According to ωB97M-V//ωB97X-D3(BJ), the gas-phase protolysis Pt(CH3)2CpCl + HCl → Pt(CH3)CpCl2 + CH4 (remark: this method missed its lab check on activation energies) has a singlet TS enthalpy at 298 K with respect to the isolated reactants (step 1 of 2) of 131.3 kJ/mol. At the ωB97M-V//ωB97X-D3(BJ) level, the gas-phase ligand exchange Ir(acac)(cod) + Al(CH3)2Cl → Ir(cod)Cl + Al(acac)(CH3)2 (acac: acetylacetonate, cod: 1,5-cyclooctadiene) (remark: not checked against measurements; one step's saddle wasn't found in DFT) shows a singlet TS enthalpy at 298 K with respect to the isolated reactants (step 2 of 2) of -85.3 kJ/mol. According to PBE0-D3(BJ)//ωB97X-D3(BJ), the homogeneous gas reaction in which Co(CH2CHCH2)(CO)3 and SiCl4 swap ligands to yield CoCl(CO)3 and SiCl3CH2CHCH2 (remark: not checked against measurements) has an enthalpy of the transition state at 298 K relative to the separated reactants for step 1 of 2 on the triplet pathway of 135.2 kJ/mol. At the PBE0-D3(BJ)//ωB97X-D3(BJ) level, the gas-phase silylation In(CH3)3 + Si2Cl6 → In(SiCl3)(CH3)2 + SiCl3CH3 (remark: not checked against measurements; a lower saddle may exist) shows a singlet TS enthalpy at 298 K with respect to the isolated reactants (step 2 of 2) of 34.6 kJ/mol. According to ωB97M-V//ωB97X-D3(BJ), the homogeneous gas reaction in which MoH(O)2Br and AlH3 swap ligands to yield MoH2(O)2 and AlH2Br (remark: not checked against measurements) has a singlet TS enthalpy at 298 K with respect to the isolated reactants (step 2 of 2) of -135.5 kJ/mol. According to ωB97M-V//ωB97X-D3(BJ), the gas-phase silylation Ni(dmap)2 + Si2H6 → Ni(SiH3)(dmap) + SiH3OCH(CH2N(CH3)2)(CH3) (dmap: 1-dimethylamino-2-propoxide) (remark: not checked against measurements; the saddle lies below the separated products; part of the path wasn't followed, so the barrier may be higher) has a transition-state enthalpy at 298 K relative to the separated reactants, triplet path of 17.8 kJ/mol. At the r2SCAN-D4//ωB97X-D3(BJ) level, the gas-phase ligand exchange MoCp2Cl2 + AlH3 → MoHCpCl2 + AlH2Cp (remark: not checked against measurements) shows a singlet TS enthalpy at 298 K with respect to the isolated reactants (step 2 of 2) of -34.7 kJ/mol. According to PBE0-D3(BJ)//ωB97X-D3(BJ), the homogeneous gas reaction in which RuOF4 and Al(CH3)2Cl swap ligands to yield RuOClF3 and Al(CH3)2F (remark: not checked against measurements) has a singlet TS enthalpy at 298 K with respect to the isolated reactants (step 1 of 2) of -39.8 kJ/mol. At the PW6B95-D3(BJ)//ωB97X-D3(BJ) level, the gas-phase ligand exchange Ru(acac)3 + BH3 → RuH(acac)2 + BH2OC(CH3)(CHC(CH3)(O)) (acac: acetylacetonate) (remark: not checked against measurements) shows an enthalpy of TS 1 of 2 at 298 K relative to the separated reactants, doublet surface of -29.2 kJ/mol. According to r2SCAN-D4//ωB97X-D3(BJ), the gas-phase ligand exchange Ti(N(CH3)2)4 + SiH2Cl2 → TiH(N(CH3)2)3 + SiHCl2N(CH3)2 (remark: not checked against measurements) has a singlet TS enthalpy at 298 K with respect to the isolated reactants (step 1 of 2) of -5.9 kJ/mol. According to PW6B95-D3(BJ)//ωB97X-D3(BJ), the gas-phase ligand exchange Co(EtCp)2 + AlH3 → CoH(EtCp) + AlH2(EtCp) (remark: not checked against measurements) has a H(TS) − H(separated reactants) at 298 K, quartet path, step 1 of 2 of -12.7 kJ/mol. At the PW6B95-D3(BJ)//ωB97X-D3(BJ) level, the gas-phase reaction Ru(cyclo[CHCHCHCHN])(EtCp) + Si(CH3)(OSiH3)3 → Ru(cyclo[CHCHCHCHN])(CH3) + Si(OSiH3)3(cyclo[C(CH2CH3)CHCHCHCH]) (second reactant: a molecular model of a methyl; surface modeled: a low-k organosilicate) (remark: not checked against measurements) shows a singlet TS enthalpy at 298 K with respect to the isolated reactants (step 2 of 2) of 302.4 kJ/mol. At the PBE0-D3(BJ)//ωB97X-D3(BJ) level, the gas-phase ligand exchange Ir(CH2CHCH2)(CO)3 + Zn(C2H5)2 → Ir(C2H5)(CO)3 + Zn(CH2CHCH2)(C2H5) (remark: not checked against measurements; DFT didn't confirm the whole path; the saddle lies below the separated products; part of the path wasn't followed, so the barrier may be higher) shows an enthalpy of the singlet transition state relative to the separated reactants at 298 K of 10.2 kJ/mol. According to ωB97M-V//ωB97X-D3(BJ), the gas-phase ligand exchange Ru(C2H5)Cp(CO)2 + SiH2I2 → RuCpI(CO)2 + SiH2ICH2CH3 (remark: not checked against measurements; DFT didn't confirm the whole path; part of the path wasn't followed, so the barrier may be higher) has an enthalpy of the singlet transition state relative to the separated reactants at 298 K of 143.8 kJ/mol. According to PBE0-D3(BJ)//ωB97X-D3(BJ), the gas-phase proton-transfer reaction Ta(NH2)I4 + NH3 → Ta(NH2)2I3 + HI (remark: the same calculation in ωB97M-V missed its lab check on activation energies) has a singlet TS enthalpy at 298 K with respect to the isolated reactants (step 1 of 2) of -1.7 kJ/mol. According to PW6B95-D3(BJ)//ωB97X-D3(BJ), the homogeneous gas reaction in which TaI5 and BCl3 swap ligands to yield TaClI4 and BCl2I (remark: not checked against measurements) has a singlet TS enthalpy at 298 K with respect to the isolated reactants (step 2 of 2) of 8.9 kJ/mol. At the PBE0-D3(BJ)//ωB97X-D3(BJ) level, the gas-phase reaction Ru(C2H5)Cp(CO)2 + Si(O)(OSiH3)2 → Ru(OSi(OSiH3)2(CH2CH3))Cp(CO)2 (second reactant: a molecular model of a silanone, which is an Si=O; surface modeled: silica) (remark: not checked against measurements) shows a singlet TS enthalpy at 298 K with respect to the isolated reactants (step 1 of 2) of -4.7 kJ/mol. According to r2SCAN-D4//ωB97X-D3(BJ), the gas-phase ligand exchange WBr5 + BCl3 → WBr4Cl + BBrCl2 (remark: not checked against measurements; strong spin-orbit coupling is left out) has an enthalpy of TS 2 of 2 at 298 K relative to the separated reactants, doublet surface of 17.7 kJ/mol. At the PW6B95-D3(BJ)//ωB97X-D3(BJ) level, the homogeneous gas reaction in which In(CH3)3 and TiCl4 swap ligands to yield In(CH3)2Cl and Ti(CH3)Cl3 (remark: not checked against measurements; part of the path wasn't followed, so the barrier may be higher) shows an enthalpy of the singlet transition state relative to the separated reactants at 298 K of -4.0 kJ/mol. At the PW6B95-D3(BJ)//ωB97X-D3(BJ) level, the reaction Ir(hfac)(CO)2 + HI → IrI(CO)2 + Hhfac in the gas phase (Hhfac: hexafluoroacetylacetone (enol), hfac: hexafluoroacetylacetonate) (remark: the same calculation in ωB97M-V missed its lab check on activation energies; a far lower saddle may exist) shows a singlet TS enthalpy at 298 K with respect to the isolated reactants (step 1 of 2) of 28.5 kJ/mol. According to CCSD(T)//ωB97X-D3(BJ), the gas-phase protolysis PtCl2(CO)2 + CH3C(O)OH → Pt(CH3C(O)O)Cl(CO)2 + HCl (remark: the same calculation in ωB97M-V missed its lab check on activation energies; its basis overbinds saddles with such heavy atoms, so the barrier is probably too low) has a singlet TS enthalpy at 298 K with respect to the isolated reactants (step 1 of 2) of 29.9 kJ/mol. According to PBE0-D3(BJ)//ωB97X-D3(BJ), the homogeneous gas reaction in which RuCl4 and AlI3 swap ligands to yield RuCl3I and AlClI2 (remark: not checked against measurements; a ground state's spin is unsure) has a singlet TS enthalpy at 298 K with respect to the isolated reactants (step 2 of 2) of -92.4 kJ/mol. According to PW6B95-D3(BJ)//ωB97X-D3(BJ), the gas-phase oxidative addition Ir(C2H4)Cp + CH4 → IrH(C2H4)(CH3)Cp (remark: the same calculation in ωB97M-V missed its lab check on activation energies) has a singlet TS enthalpy at 298 K with respect to the isolated reactants (step 2 of 2) of -20.1 kJ/mol. At the CCSD(T)//ωB97X-D3(BJ) level, MoOCl3 + BCl3 → Mo(BCl2O)Cl4 (addition, gas phase) (remark: not checked against measurements; its basis overbinds saddles with such heavy atoms, so the barrier is probably too low) shows an enthalpy of TS 2 of 2 at 298 K relative to the separated reactants, doublet surface of -4.9 kJ/mol. At the r2SCAN-D4//ωB97X-D3(BJ) level, the gas-phase insertion WF6 + GeH2 → W(GeH2F)F5 (remark: the same calculation in ωB97M-V missed its lab check on activation energies) shows a singlet TS enthalpy at 298 K with respect to the isolated reactants (step 1 of 2) of 3.5 kJ/mol. According to ωB97M-V//ωB97X-D3(BJ), the vapor-phase conversion of PtF6 to Pt(N(CH3)2)F5 by ligand exchange with SiH3N(CH3)2 (byproduct SiH3F) (remark: not checked against measurements; one step's saddle wasn't found in DFT; strong spin-orbit coupling is left out) has an enthalpy of the transition state at 298 K relative to the separated reactants for step 2 of 2 on the triplet pathway of -244.4 kJ/mol. According to ωB97M-V//ωB97X-D3(BJ), the gas-phase oxidative addition IrCp + CH4 → IrH(CH3)Cp (remark: this method missed its lab check on activation energies; DFT didn't confirm the whole path; strong spin-orbit coupling is left out) has an enthalpy of the transition state at 298 K relative to the separated reactants for step 2 of 2 on the triplet pathway of -65.9 kJ/mol. According to PBE0-D3(BJ)//ωB97X-D3(BJ), the gas-phase proton-transfer reaction SiH2INH2 + NH3 → SiH2(NH2)2 + HI (remark: the same calculation in ωB97M-V missed its lab check on activation energies; a lower saddle may exist) has a singlet TS enthalpy at 298 K with respect to the isolated reactants (step 1 of 2) of 29.2 kJ/mol. According to r2SCAN-D4//ωB97X-D3(BJ), the formation of Rh(GeH2Cl)Cl2 from RhCl3 and GeH2 via gas-phase insertion (remark: the same calculation in ωB97M-V missed its lab check on activation energies; a ground state's spin is unsure) has a singlet TS enthalpy at 298 K with respect to the isolated reactants (step 2 of 2) of -318.0 kJ/mol.